First-principles data

formula & symmetry & case & theory & remark & result \\
\hline
Sc$_3$Pd$_2$Zn$_3$(10$\bar{1}$0) surface & #189 & 11.9 Å thin film & DFT (PBEsol) & - & calculated band gap 0.00 eV \\
LaScZn$_4$ & #216 & neutral Sc$_{\mathrm{La}}$, 24 atoms per supercell & r2SCAN meta-GGA & - & mean outward shift of the defect site's first shell of neighbours -0.080 Å; largest shift of a host atom 0.089 Å \\
K$_2$VBr$_6$(110) surface & #12 & 11.7 Å thin film & MACE-MPA-0 (machine-learned potential) & - & surface energy 0.01 J/m2 \\
Na$_2$MnTeO$_6$ & #146 & Cr$_{\mathrm{Mn}}$, 1/4 substitution & HSE06 hybrid DFT & doubtful & calculated widest gap near the Fermi level 2.563 eV \\
CoSn8 & P-62m & (10-10) surface, 20.8 Å film & PET-OMat-S (machine-learned potential) & - & surface energy 0.23 J/m2 \\
BaScAuSe$_3$(010) surface & #11 & 10.2 Å thin film & DFT (PBEsol) & - & calculated smallest direct gap 1.052 eV \\
K$_2$MnGeF$_6$(10$\bar{1}$0) surface & #148 & 3.5 Å thin film & HSE12 & - & electron affinity 1.28 eV \\
CrB-type tantalum monoboride & - & Nb$_{\mathrm{Ta}}$, 1/14 substitution & v2-sregTM & - & density of states within about 0.4 eV of the Fermi level 0.212 states/eV per atom \\
HfZr2NbN4 & R3m & - & DFT (PBEsol) & - & calculated band gap 0.00 eV \\
CaPd$_4$Ge$_2$(001) surface & #136 & 3.9 Å thin film & DFT (PBEsol) & - & work function 4.31 eV \\
KRhSeS & C2/m & - & r2SCAN meta-GGA & - & hole mass (harmonic mean over directions) 1.372 m_e; shear modulus (Hill average) 35.31 GPa; Young's modulus (Hill average) 89.56 GPa; energy of mixing from KRhSe2 and KRhS2 in the P-3m1 structure 10.80 meV/atom; Poisson's ratio (Hill average) 0.268; longitudinal speed of sound in a polycrystal 4.788 km/s \\
Hf$_4$S$_3$Se$_4$Te & #156 & Lu$_{\mathrm{Hf}}$ (site 2 of 4), 1/12 substitution & SevenNet-0 (machine-learned potential) & doubtful: it includes the strain energy of another functional's geometry & substitution energy -0.27 eV \\
Cu5AgO2 & Cm & - & vdW-DF-cx & doubtful: it includes the strain energy of another functional's geometry & energy of mixing from Ag3O and Cu3O in the P-31m structure 35.56 meV/atom \\
K$_2$SrZn$_2$Se$_2$S$_2$ & #8 & - & r2SCAN meta-GGA & - & mean electron effective mass 0.29 m_e \\
ZrTi$_3$CrC$_5$ & #160 & neutral Ti$_{\mathrm{Cr}}$, 40-site supercell, all Δμ = 0 relative to the elemental phases & r2SCAN meta-GGA & - & formation energy -3.45 eV \\
Fe$_5$Ni$_6$Si & #12 & neutral V$_{\mathrm{Fe}}$ (next to 3 Fe, 8 Ni and 1 Si), 24 atoms per supercell & DFT (PBEsol) & - & mean outward shift of the defect site's first shell of neighbours -0.021 Å; largest shift of a host atom 0.086 Å \\